| Crystal | Space group | Case | Method | Remark | Result |
|---|---|---|---|---|---|
| tin silicide SnSi$_{2}$ | #139 | - | DFT-PBE | - | electronic DOS in a window of about ±0.2 eV centered on the Fermi energy 0.475 states/eV per atom; mean Fermi speed 11.49 10⁵ m/s; total-energy difference E − E_I$\bar{4}$m2 244.1 meV per atom |
| ZrTi$_{2}$S$_{4}$Se$_{2}$ | #156 | - | PBE+D3(BJ) | doubtful | electronic DOS in a window of about ±0.2 eV centered on the Fermi energy 0.183 states/eV per atom |
| Ti2PtPdSi4 | Pm | +2% uniaxial strain along [010] | DFT-PBE | - | electronic DOS in a window of about ±0.2 eV centered on the Fermi energy 0.442 states/eV per atom; strain-induced change in total energy 1.450 meV per atom; uniaxial normal stress (compression negative) 1.657 GPa |
| CaFeCO$_{2}$ | #123 | - | vdW-DF-C09 | - | electronic DOS in a window of about ±0.2 eV centered on the Fermi energy 0.382 states/eV per atom; spin polarization P close to the Fermi level -8.26 %; largest local magnetic moment (spin contribution) 1.732 μB |
| copper lead tin telluride Cu$_{2}$PbSnTe$_{4}$ | #82 | +2.4% biaxial strain in the (100) plane | PBE+D3 | - | electronic DOS in a window of about ±0.2 eV centered on the Fermi energy 0.549 states/eV per atom; strain-induced change in total energy 1.500 meV per atom; mean in-plane normal stress in the tension-positive convention 0.488 GPa |
| Ga$_{4}$As$_{3}$Bi | #25 | +1.5% biaxial strain in the (001) plane, other dimensions held | RPBE | - | electronic DOS in a window of about ±0.2 eV centered on the Fermi energy 0.012 states/eV per atom |
| niobium titanium silicide NbTiSi$_{4}$ | #38 | - | DFT-PBEsol | - | electronic DOS in a window of about ±0.2 eV centered on the Fermi energy 0.414 states/eV per atom |
| sodium antimonide NaSb | #194 | started as wurtzite | DFT-PBEsol | - | electronic DOS in a window of about ±0.2 eV centered on the Fermi energy 0.700 states/eV per atom; total-energy difference E − E_P21/c 686.9 meV per atom |